Calculated properties

Task: estimate the HSE06 result for Co on Zn's site in wurtzite ZnO (P63mc) (in its lowest form at each charge) (remark: not checked against measurements).
Answer: hydrostatic strain-induced shift in formation energy for charge state q = 0 at ΔV/V = -1.5% 3 meV, hydrostatic strain-induced shift in formation energy for charge state q = 0 at ΔV/V = +1.5% -3 meV, formation energy at -2% (001) biaxial strain relative to the unstrained crystal, q = 0 5 meV, formation energy at +2% (001) biaxial strain relative to the unstrained crystal, q = 0 -8 meV, strain-induced shift in formation energy for the lowest-energy defect orientation, uniaxial stress along [100], -1% strain, q = 0 1 meV and strain-induced shift in formation energy for the lowest-energy defect orientation, uniaxial stress along [100], +1% strain, q = 0 -1 meV

Task: estimate the HSE06//r2SCAN+rVV10 result for HfO₂(1̄11) in the monoclinic phase, hydroxylated, with 2.3 atop and 2.3 bridge-site OH per nm² and 0.8 OH per nm² exchanged for Cl (1.31 nm² supercell).
Answer: vacuum level offset between the modified and unmodified surfaces (modified minus unmodified), referenced to the bulk-like region of the slab -0.24 eV

Task: estimate the B3LYP-D4/C-PCM result for SiCl₃-Cl in water (initial state, bond at the dash not yet attacked).
Answer: internuclear distance of the scissile Si–Cl bond to the leaving group 2.038 Å

Task: estimate the r2SCAN result for an O atom (bonded to 1 Ga and 3 Zn at 1.95 to 2.18 Å) in amorphous phase of InGaZnO₄ (3 K/ps quench) (defect-free, melt-quenched sample 2) (remark: such values missed their lab check; a learned potential made the glass).
Answer: oxygen-17 quadrupolar coupling C_Q -2.87 MHz and quadrupolar asymmetry parameter η_Q 0.61